Task: estimate the r2SCAN meta-GGA result for BaS8 (C2) (element: Ba).
Answer: lowest r2SCAN phonon frequency among zone-center optical and cell-doubling modes 16 cm^-1